hexagonal AlNb2TiB8 (P6/mmm) was studied in r2SCAN, where its L* value equals 77, its a* value equals 4, its b* value equals 3 and its chroma C* equals 5.
Within r2SCAN, monoclinic CuY4PSe2 (P2/m) is found to have a real part ε1 of the complex permittivity for 633 nm light of 1.4 and an imaginary relative permittivity (2nk) at 633 nm of 4.7.
Within r2SCAN, tetragonal Mn2CrTi (P4/mmm) is found to have a 11 component of the elastic stiffness tensor in Voigt notation of 149 GPa, a 12 component of the elastic stiffness tensor in Voigt notation of 52.6 GPa, a 13 component of the elastic stiffness tensor in Voigt notation of 45.2 GPa, a 33 component of the elastic stiffness tensor in Voigt notation of 120 GPa, a 44 component of the elastic stiffness tensor in Voigt notation of 90.3 GPa and a 66 component of the elastic stiffness tensor in Voigt notation of 74.9 GPa.
Within r2SCAN+rVV10, monoclinic SnSr5S6 (C2/m) is found to have a compression modulus of 56 GPa.
Within r2SCAN, orthorhombic Pd3RhY4 (Pmm2) is found to have a bare conduction-electron plasma energy Ep of 4.12 eV, a minimum unscreened ħω_p over polarizations of 2.95 eV, a lowest bulk plasmon energy of 11.23 eV, a −Re(ε)/Im(ε) at a wavelength of 633 nm of 0.08, an absorptance averaged over the solar spectrum in the opaque limit of 44 % and a luminous transmittance of a 10 nm thick film of 28 %.
Within r2SCAN, orthorhombic Hf5C4N (Immm) is found to have an imaginary dielectric function ε2 (interband only) at 3 eV of 9.2 and an imaginary dielectric function ε2 (interband only) at 5 eV of 8.3.
RbCrIO6 (C2) was studied in r2SCAN, where its compression modulus equals 58 GPa.
alpha′-V2NaO5 was studied in r2SCAN+U, where its magnetization M equals 0.00 μB/atom.